First-principles data

- LaRh₆In₅ in No. 65, (010) facet, t_film = 6.8 Å: HSE06 (remark: doubtful: it includes the strain energy of another functional's geometry) specific surface energy 1.39 J/m^2
- ScZrPd₄Ga₂ in No. 187, silver substitutional on palladium (next to 3 Ga, 4 Pd, 3 Sc and 1 Zr), 1 out of 16: mBEEF (remark: doubtful: it includes the strain energy of another functional's geometry) substitution energy E_sub 1.27 eV
- HfIrCuAl in No. 216: PET-OMAD-S (machine-learned potential) V/N 15.1 Å³ per atom
- HfSiC₂ in No. 26, neutral antisite silicon on the hafnium sublattice, relative to the pure elements, supercell of 32 atoms: GGA-PBEsol energy of formation 1.13 eV
- KRbMnF5 in Pmmm: r²SCAN (remark: doubtful: the cell and its end members may not have kept one structure) enthalpy of mixing ΔH_mix from the P4/mmm end members Rb₂MnF₅ and K₂MnF₅ -0.094 meV/atom
- SrWO4 in C2/c, Rh substituting for W, 1 in 4: r²SCAN (remark: doubtful) substitution energy E_sub 9.24 eV
- CrAlF₆ in No. 148, neutral aluminum-site vacancy, periodic cell with 32 atoms: r²SCAN total spin magnetic moment of the cell 9 Bohr magnetons, max. atomic spin moment m_s 2.547 Bohr magnetons
- AgCu₄ in No. 12, iron substitutional on copper, 1 out of 24: r²SCAN density of states within about 0.4 eV of the Fermi energy 0.312 states/eV per atom, spin polarisation in the vicinity of the Fermi level -14.66 %, total spin magnetic moment of the cell 3.024 Bohr magnetons, max. atomic spin moment m_s 3.118 Bohr magnetons
- MgY₄In₃ in No. 139, (100) facet, t_film = 7.9 Å: GGA-PBEsol workfunction 3.73 eV
- CaPd₄Ga₂Al in No. 166, (101̄0) facet, t_film = 6.2 Å: r2SCAN+D3(BJ) (remark: doubtful: it includes the strain energy of another functional's geometry) specific surface energy 1.61 J/m^2
- Cu8SiGe in P4/m: r²SCAN V/N 11.9 Å³ per atom
- Mg₅Zr₄ in No. 139: GGA-PBEsol c33 77.20 GPa, c44 55.00 GPa, Poisson's ratio from the Hill-averaged bulk and shear moduli 0.275, polycrystalline longitudinal sound velocity 5.007 km/s, shear sound speed (polycrystalline) 2.791 km/s, θ_D from the mean sound velocity 329.3 K
- InAlS₃ in No. 36, two-dimensional crystal, 1L: LDA E_vac − E_VBM 6.92 eV
- Sr₄HgPb₂ in No. 166, potassium substitutional on strontium (7-fold site), 1 out of 16: MS-B86bl (remark: doubtful: it includes the strain energy of another functional's geometry) substitution energy E_sub 1.37 eV
- Sr₃FeN₃ in No. 176, barium substitutional on strontium, 1 out of 12: r²SCAN substitution energy E_sub 0.33 eV
- Pd₇Ni₅, slab cut parallel to the (100) plane, approx. thickness 11 Å, Au instead of the outermost Ni: r²SCAN density of states within about 0.2 eV of the Fermi energy 0.759 states/eV per atom, spin polarisation in the vicinity of the Fermi level -52.57 %, max. atomic spin moment m_s 1.148 Bohr magnetons
- Hf₄Zr₄Ir₄CoNi₃ in No. 215: r2SCAN+rVV10 density of states within about 0.4 eV of the Fermi energy 0.747 states/eV per atom, spin polarisation in the vicinity of the Fermi level 2.07 %, max. atomic spin moment m_s 1.752 Bohr magnetons
- Sr₄Au₂N in No. 139, (100) facet, t_film = 5.1 Å: MACE-MPA-0 (machine-learned potential) specific surface energy 0.29 J/m^2
- thortveitite-type YDS, scandium substitutional on yttrium, 1 out of 6: HSE06 theoretical largest energy gap near the Fermi level 6.653 eV, theoretical E_LUMO − E_HOMO 6.653 eV
- NbSe₄ in No. 15: GGA-PBEsol density of states within about 0.4 eV of the Fermi energy 0.270 states/eV per atom
- YNiP₂ in No. 119, selenium substitutional on phosphorus, 1 out of 18: HSE06 density of states within about 0.4 eV of the Fermi energy 0.235 states/eV per atom
- Ga₆AlP₅As₂ in No. 8, neutral phosphorus-site vacancy (site 5 of 5), periodic cell with 42 atoms: PBEsol+D3(BJ) total spin magnetic moment of the cell 0.907 Bohr magnetons, max. atomic spin moment m_s 0.111 Bohr magnetons
- NbCo3, (0001) film, about 14 Å thick, with Ir for the outermost Co: r²SCAN density of states within about 0.2 eV of the Fermi energy 0.866 states/eV per atom
- TaMnGe in No. 189, (101̄0) facet, t_film = 22.2 Å: HSE12s (remark: doubtful: the result may owe much to the strain of another method's geometry) magnetization M 1.03 μ_B/atom